Computed values

FeTaTeSe₂ [Pm, no. 6]
functional: r2SCAN+D3(BJ)
remark: not the ground state
electronic density of states near the Fermi level (within about 0.4 eV): 0.338 states/eV per atom
DOS spin polarization near E_F: -52.91 %
highest phonon frequency at q = 0 for the cell used in the calculation: 305.5 cm^-1
maximum local spin moment: 3.005 Bohr magnetons
enthalpy of mixing ΔH_mix from the P21/m end members FeTaTe₃ and FeTaSe₃: 5.500 meV/atom

Ca₆Mg₂CuAg₃ [I4mm, no. 107]
functional: AM05
electronic density of states near the Fermi level (within about 0.4 eV): 0.728 states/eV per atom

Re₇Os [P6̄m2, no. 187]
functional: DFT-PBEsol
electronic density of states near the Fermi level (within about 0.4 eV): 0.790 states/eV per atom
G_Hill: 204.9 GPa
Hill Young's modulus E_H: 526.5 GPa
highest phonon frequency at q = 0 for the cell used in the calculation: 208.1 cm^-1
alloy formation energy referenced to the P63/mmc phases of rhenium and osmium: -31.39 meV/atom
Poisson's ratio (Hill): 0.285

Al₅InAs₆ [P3̄1m, no. 162], -3% uniaxial strain along [1-100]
functional: DFT-PBEsol
electronic density of states near the Fermi level (within about 0.4 eV): 0.296 states/eV per atom
strain energy: 3.564 meV/atom
uniaxial stress σ (positive in tension): -2.044 GPa

sodium diselenide [P6₃/mmc, no. 194], on the lattice of NaS
functional: PBEsol+D3
electronic density of states near the Fermi level (within about 0.4 eV): 0.367 states/eV per atom

WCr₅ [Cmmm, no. 65]
functional: optB88-vdW
remark: doubtful: the run may have ended in a false, metastable or unconverged electronic or spin state
electronic density of states near the Fermi level (within about 0.4 eV): 0.939 states/eV per atom
maximum local spin moment: 0.000 Bohr magnetons

In3Al3N2As4 [P3m1]
functional: DFT-r2SCAN
electronic density of states near the Fermi level (within about 0.4 eV): 0.080 states/eV per atom

ZrTiAgCu [P4mm, no. 99]
functional: rev-vdW-DF2
electronic density of states near the Fermi level (within about 0.4 eV): 0.637 states/eV per atom